First-principles data

Q: What does r²SCAN ΔSCF on HSE06 geometries give for a Hf atom (bonded to 6 O at 1.97 to 2.20 Å; 4.9 Å into the amorphous HfO2 from the SiO2/HfO2 interface nearest the channel's upper face) in a stack of HfO₂/SiO₂/strained-Si₀.₅Ge₀.₅(001) stack (Si in-plane lattice parameter) (remark: atoms' shifts narrowly missed their lab check; one small model of the interface; the alloy is an ordered stand-in; a final state kept from drawing electrons into an empty level; the frozen core made Hf's shifts 21% too large in test molecules)?
A: The core-level Hf 4f binding-energy shift (relative to the mean line inside the amorphous HfO2) is 0.06 eV.

Task: estimate the PBEsol ΔSCF on r²SCAN geometries result for a N–La defect pair (N(O)–La(Hf)) in ordered Hf₀.₅Zr₀.₅O₂ (Pc) (polar orthorhombic phase, Hf and Zr in alternate (001) planes, charge 0, on the O site with 2 Hf at 2.12 to 2.24 Å and 2 Zr at 2.15 to 2.26 Å, atom: Hf with 6 O at 2.00 to 2.24 Å and 1 N at 2.14 Å, 2.1 Å from the defect) (remark: such values missed their lab check, which had only other elements; the frozen core may make Hf's shifts 10 to 20% too large).
Answer: core-level Hf 4f binding-energy shift (relative to the perfect crystal) -0.28 eV

Q: What does PBEsol ΔSCF on HSE06 geometries give for a Hf atom (bonded to 6 O at 1.95 to 2.47 Å; 2.5 Å from the defect's centre; 0.6 Å into the amorphous HfO2 from the SiO2/HfO2 interface nearest the channel's upper face) at an O vacancy (charge 0; 1.6 Å into the amorphous HfO2 from the SiO2/HfO2 interface nearest the channel's upper face) in a stack of HfO₂/SiO₂/Si(001) (remark: atoms' shifts narrowly missed their lab check; one small model of the interface; atoms move off their sites; the defect has rebonded away from its first site; without the defect, a final state kept from drawing electrons into an empty level; a final state kept from drawing electrons into an empty level; the frozen core made Hf's shifts 21% too large in test molecules)?
A: The core-level Hf 4f binding-energy shift (relative to the same atom without the defect) is -0.65 eV, the initial-state part of the Hf 4f shift (relative to the same atom without the defect) is -0.58 eV and the final-state (screening) part of the Hf 4f shift (relative to the same atom without the defect) is -0.07 eV.

Task: estimate the r²SCAN ΔSCF on HSE06 geometries result for a Hf atom (bonded to 6 O at 1.97 to 2.73 Å; 2.1 Å from the defect's centre; 4.8 Å into the amorphous HfO2 from the other interface) at an O vacancy (charge +1; spin moment 1 μB; 5.5 Å into the amorphous HfO2 from the interface) in a stack of amorphous HfO2 on amorphous SiO2 (remark: atoms' shifts narrowly missed their lab check; one small model of the interface; the mean of any spin-split line; the frozen core made Hf's shifts 21% too large in test molecules).
Answer: core-level Hf 4f binding-energy shift (relative to the same atom without the defect) -0.22 eV

Task: estimate the PBEsol ΔSCF on r²SCAN geometries result for interstitial W in monoclinic HfO2 (P21/c) (charge +4, atom: Hf with 7 O at 2.01 to 2.34 Å and 1 W at 2.51 Å, 2.5 Å from the defect) (remark: such values missed their lab check, which had only other elements; the ground state's spin is unsure; the frozen core may make Hf's shifts 10 to 20% too large).
Answer: core-level Hf 4f binding-energy shift (relative to the perfect crystal) -0.16 eV